First-principles data

Q: What does HSE06 hybrid DFT give for the neutral Ti vacancy in Zr2TiAu [P4/mmm] (32-atom cell, from the pure elements) (remark: doubtful: it includes the strain energy of another functional's geometry)?
A: The E_form is 2.7 eV.

Task: estimate the DFT-LDA result for a neutral O vacancy (site 3 of 5) in Cd5B3O9Cl [Cm] (36-atom cell, from the pure elements) (remark: doubtful: it includes the strain energy of another functional's geometry).
Answer: E_form 4.8 eV

Q: What does DFT (PBEsol) give for the neutral Sc vacancy (14-fold site) in Sc4O [Pm-3m] (35-atom cell, O-rich)?
A: The E_form is 0.5 eV.

Q: What does DFT-LDA give for the neutral Mo vacancy (site 1 of 4) in Mo4SSe2Te5 [Cm] (24-atom cell, from the pure elements) (remark: doubtful: it includes the strain energy of another functional's geometry)?
A: The E_form is 3.3 eV.

Q: What does r2SCAN meta-GGA give for the neutral Rb vacancy (next to 8 Rb and 6 Sb) in Rb5AgSb2 [R-3m] (32-atom cell, from the pure elements)?
A: The E_form is 0.9 eV.

Task: estimate the DFT-LDA result for a neutral Cu vacancy (site 1 of 3) in Cu6TaVTe8 [P-4m2] (32-atom cell, from the pure elements) (remark: doubtful: it includes the strain energy of another functional's geometry).
Answer: E_form 1.1 eV

Q: What does DFT (PBEsol) give for a neutral C interstitial in LaPt4Ge12 [Im-3] (34-atom cell, from the pure elements)?
A: The E_form is 2.5 eV.

Q: What does r2SCAN meta-GGA give for a neutral As interstitial in Sc5TiAs6 [C2/m] (36-atom cell, from the pure elements)?
A: The E_form is 4.3 eV.

Q: What does DFT (PBEsol) give for a neutral N interstitial in CsCdN3O6 [R3] (33-atom cell, from the pure elements)?
A: The E_form is 2.3 eV.

Q: What does HSE06 hybrid DFT give for a neutral Ni interstitial in La2Ni4AgP3 [P-4m2] (30-atom cell, from the pure elements) (remark: doubtful: it includes the strain energy of another functional's geometry)?
A: The E_form is 0.8 eV.

Q: What does optB88-vdW give for the neutral Ge vacancy (site 3 of 4) in Y4Ge7 [P21] (44-atom cell, Y-rich) (remark: doubtful: it includes the strain energy of another functional's geometry)?
A: The E_form is -1.3 eV.

Task: estimate the r2SCAN meta-GGA result for a neutral La interstitial in La3Rh4Ga2 [C2/m] (27-atom cell, from the pure elements).
Answer: E_form 1.9 eV

Q: What does AM05 give for the neutral Ba vacancy (site 2 of 5) in Ba3Ge4 [Cmmm] (28-atom cell, Ba-rich) (remark: doubtful: it includes the strain energy of another functional's geometry)?
A: The E_form is 2.7 eV.

Task: estimate the DFT (PBEsol) result for the neutral C vacancy in CsCO3 [R-3c] (40-atom cell, from the pure elements) (remark: doubtful: the cells may be in different spin or electronic states, so their differences needn't come from the stated change).
Answer: E_form 4.7 eV

Task: estimate the MACE-MPA-0+D3(BJ) (machine-learned potential) result for a neutral Cd interstitial in Cd4Hg3Te7 [Imm2] (28-atom cell, from the pure elements).
Answer: E_form 0.6 eV

Q: What does HSE06 hybrid DFT give for a neutral Cd-on-Te antisite (next to 1 Cd and 3 Zn) in Cd2Zn2Se3Te [Pm] (32-atom cell, from the pure elements) (remark: doubtful: it includes the strain energy of another functional's geometry)?
A: The E_form is 3.5 eV.

Task: estimate the r2SCAN meta-GGA result for a neutral O interstitial in Ga4Al4NP7 [Cm] (32-atom cell, from the pure elements).
Answer: E_form -2.2 eV

Task: estimate the DFT-LDA result for a neutral Sb interstitial in In2Ga3AlSb6 [Pm] (24-atom cell, from the pure elements) (remark: doubtful: it includes the strain energy of another functional's geometry).
Answer: E_form 2.5 eV

Q: What does r2SCAN meta-GGA give for the neutral N vacancy (site 1 of 4) in Sc7AlN8 [P2/m] (32-atom cell, from the pure elements)?
A: The E_form is 4.2 eV.

Task: estimate the rVV10 result for the neutral Pt vacancy (site 2 of 2) in TiSnPt2S8 [P3m1] (36-atom cell, from the pure elements) (remark: doubtful).
Answer: E_form 4.3 eV

Q: What does vdW-DF-cx give for a neutral Ru vacancy (next to 6 Al, 2 Nb and 6 Ru) in NbRu5NiAl5 [I-4m2] (24-atom cell, from the pure elements) (remark: doubtful: it includes the strain energy of another functional's geometry)?
A: The E_form is 1.8 eV.

Q: What does MACE-MPA-0 (machine-learned potential) give for a neutral Sb interstitial in EuCuSb [P63/mmc] (24-atom cell, from the pure elements)?
A: The E_form is 2.0 eV.

Q: What does rev-vdW-DF2 give for a neutral N interstitial in cubic BaSi2 (24-atom cell, Si-rich) (remark: doubtful: it includes the strain energy of another functional's geometry)?
A: The E_form is -1.0 eV.

Task: estimate the DFT-LDA result for a neutral Te vacancy (next to 1 Hg, 1 Pb and 2 Zn) in PbHgZn2Te4 [Pmm2] (32-atom cell, from the pure elements) (remark: doubtful: it includes the strain energy of another functional's geometry).
Answer: E_form 1.6 eV

Q: What does PET-OMat-S (machine-learned potential) give for the neutral Cu vacancy (site 4 of 4) in AuCu7Sn8 [P-3m1] (48-atom cell, from the pure elements)?
A: The E_form is 0.5 eV.

Task: estimate the SevenNet-l3i5 (machine-learned potential) result for the neutral Te vacancy (site 4 of 7) in CdZn6Te7 [R3m] (42-atom cell, from the pure elements).
Answer: E_form 2.7 eV

Task: estimate the DFT (PBEsol) result for a neutral B interstitial in MgZr3N [Pmmm] (30-atom cell, from the pure elements).
Answer: E_form -0.5 eV

Q: What does HSE06 hybrid DFT give for the neutral Gd vacancy in GdPd2O4 [I41/a] (28-atom cell, from the pure elements) (remark: doubtful: it includes the strain energy of another functional's geometry)?
A: The E_form is 13.1 eV.

Q: What does HSE06 hybrid DFT give for the neutral O vacancy (site 6 of 6) in ScZn3AlO6 [R3m] (33-atom cell, from the pure elements) (remark: doubtful: it includes the strain energy of another functional's geometry)?
A: The E_form is 5.7 eV.

Task: estimate the r2SCAN meta-GGA result for the neutral Ga vacancy (site 3 of 5) in InGa5AlSb7 [Cm] (28-atom cell, from the pure elements) (remark: doubtful).
Answer: E_form 2.4 eV

Task: estimate the MACE-MPA-0 (machine-learned potential) result for a neutral Cs interstitial in Cs2Y2S3Te [P3m1] (32-atom cell, from the pure elements).
Answer: E_form 2.9 eV

Q: What does MACE-MPA-0 (machine-learned potential) give for a neutral S-on-Ni antisite (site 1 of 2) in Ni2GaS3 [Cc] (36-atom cell, from the pure elements)?
A: The E_form is 1.8 eV.